Calculated properties

[r²SCAN] strontium ruthenium iron oxide (Sr₄RuFeO₈) (space group No. 65), neutral interstitial H atom, 28-atom cell, from the pure elements: formation energy = -0.52 eV